First-principles data

γ-MoNi3 / r2SCAN / pressure coefficient dν/dP of the highest optical mode at Γ 2.52 cm⁻¹ per GPa / Grüneisen parameter γ of the highest Γ-point mode 2.33 / dω/dP of the highest Raman-active mode 2.52 cm⁻¹ per GPa / lowest Grüneisen coefficient of Brillouin-zone-centre vibrations with frequencies exceeding 50 cm⁻¹ 1.42 / bulk modulus B under hydrostatic conditions 255 GPa / highest zone-centre vibrational wavenumber excluding the longitudinal-optical (LO) shift 276 cm^-1
rhombohedral SbSiTe3 (R-3) / PBEsol / pressure coefficient dν/dP of the highest optical mode at Γ 1.89 cm⁻¹ per GPa / Grüneisen parameter γ of the highest Γ-point mode 0.08 / dω/dP of the highest Raman-active mode 1.89 cm⁻¹ per GPa / lowest Grüneisen coefficient of Brillouin-zone-centre vibrations with frequencies exceeding 50 cm⁻¹ 0.03 / bulk modulus B under hydrostatic conditions 20 GPa / highest zone-centre vibrational wavenumber excluding the longitudinal-optical (LO) shift 489 cm^-1
tetragonal HgBeTe2 (I-42d) / r2SCAN / pressure coefficient dν/dP of the highest optical mode at Γ 15.39 cm⁻¹ per GPa / Grüneisen parameter γ of the highest Γ-point mode 1.69 / dω/dP of the highest Raman-active mode 15.39 cm⁻¹ per GPa / lowest Grüneisen coefficient of Brillouin-zone-centre vibrations with frequencies exceeding 50 cm⁻¹ 0.86 / bulk modulus B under hydrostatic conditions 49 GPa / highest zone-centre vibrational wavenumber excluding the longitudinal-optical (LO) shift 445 cm^-1
Ni2GeO4 (Fd-3m) / r2SCAN+U / pressure coefficient dν/dP of the highest optical mode at Γ 4.88 cm⁻¹ per GPa / Grüneisen parameter γ of the highest Γ-point mode 1.35 / dω/dP of the highest Raman-active mode 4.88 cm⁻¹ per GPa / lowest Grüneisen coefficient of Brillouin-zone-centre vibrations with frequencies exceeding 50 cm⁻¹ 0.14 / bulk modulus B under hydrostatic conditions 208 GPa / highest zone-centre vibrational wavenumber excluding the longitudinal-optical (LO) shift 755 cm^-1
tetragonal NaAg4Ga2 (P42/mnm) / r2SCAN / pressure coefficient dν/dP of the highest optical mode at Γ 5.73 cm⁻¹ per GPa / Grüneisen parameter γ of the highest Γ-point mode 2.11 / dω/dP of the highest Raman-active mode 5.21 cm⁻¹ per GPa / lowest Grüneisen coefficient of Brillouin-zone-centre vibrations with frequencies exceeding 50 cm⁻¹ 0.02 / bulk modulus B under hydrostatic conditions 69 GPa
Ba3Cr2S6 (R-3c) / r2SCAN / pressure coefficient dν/dP of the highest optical mode at Γ 5.08 cm⁻¹ per GPa / Grüneisen parameter γ of the highest Γ-point mode 0.91 / dω/dP of the highest Raman-active mode 5.08 cm⁻¹ per GPa / lowest Grüneisen coefficient of Brillouin-zone-centre vibrations with frequencies exceeding 50 cm⁻¹ 0.64 / bulk modulus B under hydrostatic conditions 58 GPa / highest zone-centre vibrational wavenumber excluding the longitudinal-optical (LO) shift 325 cm^-1
tetragonal LaNi2GeSb (P4/nmm) / r2SCAN+rVV10 / pressure coefficient dν/dP of the highest optical mode at Γ 4.80 cm⁻¹ per GPa / Grüneisen parameter γ of the highest Γ-point mode 2.39 / dω/dP of the highest Raman-active mode 4.58 cm⁻¹ per GPa / lowest Grüneisen coefficient of Brillouin-zone-centre vibrations with frequencies exceeding 50 cm⁻¹ 0.94 / bulk modulus B under hydrostatic conditions 113 GPa / highest zone-centre vibrational wavenumber excluding the longitudinal-optical (LO) shift 227 cm^-1
tetragonal LaPd2GeSb (P4/nmm) / r2SCAN+rVV10 / pressure coefficient dν/dP of the highest optical mode at Γ 4.29 cm⁻¹ per GPa / Grüneisen parameter γ of the highest Γ-point mode 2.08 / dω/dP of the highest Raman-active mode 4.29 cm⁻¹ per GPa / lowest Grüneisen coefficient of Brillouin-zone-centre vibrations with frequencies exceeding 50 cm⁻¹ 1.21 / bulk modulus B under hydrostatic conditions 111 GPa / highest zone-centre vibrational wavenumber excluding the longitudinal-optical (LO) shift 227 cm^-1
tetragonal Pb15TiO17 (I4mm) / r2SCAN / pressure coefficient dν/dP of the highest optical mode at Γ -15.23 cm⁻¹ per GPa / Grüneisen parameter γ of the highest Γ-point mode -0.33 / pressure shift rate dν/dP of the highest-wavenumber Raman band -15.23 cm⁻¹ per GPa / lowest Grüneisen coefficient of Brillouin-zone-centre vibrations with frequencies exceeding 50 cm⁻¹ -0.33 / bulk modulus B under hydrostatic conditions 18 GPa / highest zone-centre vibrational wavenumber excluding the longitudinal-optical (LO) shift 835 cm^-1
rhombohedral Zr5C4N (R-3m) / r2SCAN / pressure coefficient dν/dP of the highest optical mode at Γ 3.19 cm⁻¹ per GPa / Grüneisen parameter γ of the highest Γ-point mode 1.13 / dω/dP of the highest Raman-active mode 3.19 cm⁻¹ per GPa / lowest Grüneisen coefficient of Brillouin-zone-centre vibrations with frequencies exceeding 50 cm⁻¹ 1.13 / bulk modulus B under hydrostatic conditions 235 GPa / highest zone-centre vibrational wavenumber excluding the longitudinal-optical (LO) shift 661 cm^-1
orthorhombic NdIrGe (Pnma) / r2SCAN / pressure coefficient dν/dP of the highest optical mode at Γ 4.61 cm⁻¹ per GPa / Grüneisen parameter γ of the highest Γ-point mode 2.52 / dω/dP of the highest Raman-active mode 4.61 cm⁻¹ per GPa / bulk modulus B under hydrostatic conditions 118 GPa / highest zone-centre vibrational wavenumber excluding the longitudinal-optical (LO) shift 216 cm^-1 / upshift of the highest-wavenumber Raman line at 1% compressive linear strain 16.3 cm^-1
K3ScV2O8 (P-3m1) / r2SCAN / pressure coefficient dν/dP of the highest optical mode at Γ 5.46 cm⁻¹ per GPa / Grüneisen parameter γ of the highest Γ-point mode 0.31 / dω/dP of the highest Raman-active mode 5.46 cm⁻¹ per GPa / lowest Grüneisen coefficient of Brillouin-zone-centre vibrations with frequencies exceeding 50 cm⁻¹ -0.03 / bulk modulus B under hydrostatic conditions 55 GPa / highest zone-centre vibrational wavenumber excluding the longitudinal-optical (LO) shift 969 cm^-1
orthorhombic Ba3BiBr2 (Immm) / r2SCAN+rVV10 / pressure coefficient dν/dP of the highest optical mode at Γ 7.65 cm⁻¹ per GPa / Grüneisen parameter γ of the highest Γ-point mode 1.66 / dω/dP of the highest Raman-active mode 8.56 cm⁻¹ per GPa / lowest Grüneisen coefficient of Brillouin-zone-centre vibrations with frequencies exceeding 50 cm⁻¹ 1.15 / bulk modulus B under hydrostatic conditions 26 GPa / highest zone-centre vibrational wavenumber excluding the longitudinal-optical (LO) shift 122 cm^-1
orthorhombic BaPt5Ge2 (Pnma) / r2SCAN / pressure coefficient dν/dP of the highest optical mode at Γ 1.99 cm⁻¹ per GPa / Grüneisen parameter γ of the highest Γ-point mode 0.84 / dω/dP of the highest Raman-active mode 1.98 cm⁻¹ per GPa / bulk modulus B under hydrostatic conditions 112 GPa / highest zone-centre vibrational wavenumber excluding the longitudinal-optical (LO) shift 267 cm^-1 / upshift of the highest-wavenumber Raman line at 1% compressive linear strain 6.67 cm^-1
rhombohedral AlSiTe (R-3m) / r2SCAN+rVV10 / pressure coefficient dν/dP of the highest optical mode at Γ 6.39 cm⁻¹ per GPa / Grüneisen parameter γ of the highest Γ-point mode 0.39 / dω/dP of the highest Raman-active mode 6.39 cm⁻¹ per GPa / lowest Grüneisen coefficient of Brillouin-zone-centre vibrations with frequencies exceeding 50 cm⁻¹ -0.45 / bulk modulus B under hydrostatic conditions 30 GPa / highest zone-centre vibrational wavenumber excluding the longitudinal-optical (LO) shift 487 cm^-1